DFT results

An N atom (in C4H12N2Sn; bonded to 2 C and Sn) of the adsorbed product of the step O-Sn(NMe2)3* + H → O-Sn(NMe2)2* + HNMe2 (earlier: Sn(NMe2)4 binds at O-H and loses NMe2 as HNMe2) on α-cristobalite SiO2(101) with 4.9 single silanols per nm² (coverage 0.61 per nm²) was studied in PBEsol ΔSCF on r2SCAN+rVV10 geometries (remark: its lab check passed, but had no case like this; the product may have lower forms; about the mean of a spin-split line), where its N 1s core-level binding energy (CLBE, from the surface's pre-adsorption vacuum level, aligned to one measured peak) equals 403.71 eV.
An N atom (bonded to O, and to Ru of the surface) of intact adsorbed NO on Ru(0001) slab with an ordered (2×2) overlayer of O adatoms in threefold hcp positions (¼ monolayer) (coverage 0.99 per nm²) was studied in PBEsol ΔSCF on r2SCAN+rVV10 geometries, where its N 1s BE (vs. E_F, one-point calibration to experiment) equals 400.40 eV.
A surface N atom (bonded to 3 Si, and to Hf of the adsorbate; 1.7 Å below the adsorbate-free surface's top heavy atom; one of 6 alike) beside the adsorbed product of the step HfCl3* → HfCl2* + Cl* (earlier: HfCl4 dissociates at its bond to Cl) on bare β-Si3N4(0001) (coverage 0.67 per nm²) was studied in r2SCAN ΔSCF on r2SCAN+rVV10 geometries (remark: its lab check passed, but had no case like this; the surface is metastable, as it has a lower form; the product may have lower forms), where its N 1s core-level binding energy (CLBE, from the surface's pre-adsorption vacuum level, aligned to one measured peak) equals 402.98 eV, its E_B(N 1s) − E_B(substrate N 1s) equals 0.34 eV, its initial-state N 1s chemical shift referenced to the substrate signal equals 0.54 eV and its final-state contribution to the N 1s core-level shift relative to the substrate peak equals -0.20 eV.
A surface N atom (bonded to 2 H and Al, and to Al of the adsorbate; donating 2 H bonds to N; level with the adsorbate-free surface's top heavy atom) beside the adsorbed product of the step N-H* + AlMe2(OiPr) → N-AlMe(OiPr)* + CH4 on AlN(10-10), with one NH2 on each top Al and one H on each top N (coverage 1.08 per nm²) was studied in PBEsol ΔSCF on r2SCAN+rVV10 geometries (remark: its lab check passed, but had no case like this; the product may have lower forms), where its N 1s core-level binding energy (CLBE, from the surface's pre-adsorption vacuum level, aligned to one measured peak) equals 402.59 eV and its E_B(N 1s) − E_B(substrate N 1s) equals 1.65 eV.
Within HSE06 ΔSCF on r2SCAN+rVV10 geometries, an N atom (in C6H17HfN2O; bonded to 2 C and Hf; one of 2 alike) of the adsorbed product of the step O-Hf(NEtMe)3* + H2O → O-Hf(NEtMe)2(OH)* + HNEtMe (earlier: Hf(NEtMe)4 binds at O-H and loses NEtMe as HNEtMe) on HfO2(001) (monoclinic, hydroxylated, bridging OH at 7.6 nm⁻²) (coverage 0.95 per nm²) (remark: its lab check passed, but had no case like this; the product may have lower forms) is found to have a N 1s core-level binding energy (CLBE, from the surface's pre-adsorption vacuum level, aligned to one measured peak) of 402.32 eV.
Within HSE06 ΔSCF on r2SCAN+rVV10 geometries, an N atom (in C2H6N; bonded to 2 C, and to Si of the surface) of reacted SiH(NMe2)3 (split into C4H13N2Si (on Si) and C2H6N (on Si)) on clean Si(100)-p(2×2) surface with asymmetric dimers (coverage 0.85 per nm²) (remark: its lab check passed, but had no case like this; other products may be lower) is found to have a N 1s core-level binding energy (CLBE, from the surface's pre-adsorption vacuum level, aligned to one measured peak) of 403.34 eV.
Within r2SCAN ΔSCF on r2SCAN+rVV10 geometries, an N atom (in C2H6N; bonded to 2 C, and to 2 Mo of the surface) of reacted HfCp(NMe2)3 (split into C9H17HfN2 (on Mo and O) and C2H6N (on Mo)) on Mo(110), with half a layer of O in threefold hollows (2×1) (coverage 0.89 per nm²) (remark: its lab check passed, but had no case like this; other products may be lower) is found to have a N 1s BE (vs. E_F, one-point calibration to experiment) of 398.33 eV.
An N atom (bonded to 2 C and Zr) of intact adsorbed Zr(NMe2)4 on bare (0001) surface of α-Al2O3 (coverage 0.73 per nm²) was studied in r2SCAN ΔSCF on r2SCAN+rVV10 geometries (remark: its lab check passed, but had no case like this), where its N 1s core-level binding energy (CLBE, from the surface's pre-adsorption vacuum level, aligned to one measured peak) equals 402.77 eV.
An N atom (bonded to 2 C and Ta; one of 2 alike) of intact adsorbed Ta(NMe2)5 on a-InGaZnO4 (6.9 OH/nm²) (coverage 0.86 per nm²) was studied in PBEsol ΔSCF on r2SCAN+rVV10 geometries (remark: its lab check passed, but had no case like this; one small patch, and a learned potential made the glass; the surface is metastable, as it has a lower form; at best metastable, as a reacted form is lower), where its N 1s core-level binding energy (CLBE, from the surface's pre-adsorption vacuum level, aligned to one measured peak) equals 402.20 eV.
An N atom (in C6H18N3Sn; bonded to 2 C and Sn) of reacted Sn(NMe2)4 (split into C6H18N3Sn (on Ir) and C2H6N (on Ir)) on bare Ir(111) (coverage 0.98 per nm²) was studied in r2SCAN ΔSCF on r2SCAN+rVV10 geometries (remark: its lab check passed, but had no case like this; other products may be lower; the hole is probably overscreened in this small cell; a charge-transfer final state, so the main line may lie higher), where its N 1s BE (vs. E_F, one-point calibration to experiment) equals 398.04 eV.
Within RPBE ΔSCF on r2SCAN+rVV10 geometries, an N atom (in NH; bonded to H, and to 3 W of the surface) of reacted NH2 (split into NH (on W) and H (on W)) on bare W(110) (coverage 0.88 per nm²) (remark: its lab check passed, but had no case like this; other products may be lower) is found to have a N 1s BE (vs. E_F, one-point calibration to experiment) of 397.52 eV.